First-principles data

Compound, System, Functional, Remark, Change in s-orbital occupation in the atomic sphere relative to the same atom in the defect-free structure
amorphous InGaZnO4 with a low mass density of 5.53 g cm⁻³, "In atom (with a share of the trapped electrons; neighbours O at 2.09, 2.23, 2.31 and 2.42 Å; nearest metal Zn at 2.79 Å; 1.69 Å from the defect) at an O vacancy with one H 2.7 Å away (charge -1; as H on metal; the missing O was bonded to 2 In and 1 Zn; the metals nearest to the vacant site are Zn at 1.7 Å, In at 1.7 Å, In at 2.3 Å, Zn at 3.2 Å and In at 3.3 Å)", r²SCAN, "a learned potential made the glass; metals trap two of the electrons, and in HSE06 such forms are almost never as stable as charge +1", 0.16
amorphous In-Ga-O with In:Ga = 2:1, "In atom (with a share of the trapped electrons; neighbours O at 2.06, 2.08, 2.29, 2.29 and 2.55 Å; nearest metal In at 2.83 Å; 2.67 Å from the defect) at interstitial H (charge -1; as a hydroxyl; nearest metals Ga at 2.5 Å, In at 2.6 Å, In at 2.7 Å, Ga at 2.8 Å and In at 3.5 Å)", r²SCAN, "a learned potential made the glass; it may ionize in a larger cell; metals trap two of the electrons, and in HSE06 such forms are almost never as stable as charge +1", 0.07
amorphous-phase Ga2O3, "Ga atom (with a share of the trapped electrons; neighbours O at 1.88, 1.94 and 1.94 Å; nearest metal Ga at 2.41 Å; 3.41 Å from the defect) at interstitial H (charge -1; as a hydroxyl; nearest metals Ga at 2.4 Å, Ga at 2.5 Å, Ga at 2.7 Å, Ga at 3.3 Å and Ga at 3.3 Å)", r²SCAN, a learned potential made the glass; metals trap two of the electrons; includes a lasting rearrangement of the glass, 0.16
amorphous Ga-Zn oxide (Ga:Zn = 1:2), "Zn atom (with a share of the trapped electrons; neighbours O at 2.00, 2.01 and 2.03 Å; nearest metal Zn at 2.53 Å; 4.54 Å from the defect) at interstitial H (charge -1; as a hydroxyl; nearest metals Zn at 2.4 Å, Ga at 2.6 Å, Zn at 2.6 Å, Ga at 2.6 Å and Zn at 3.0 Å)", r²SCAN, "a learned potential made the glass; metals trap two of the electrons, and in HSE06 such forms are almost never as stable as charge +1", 0.07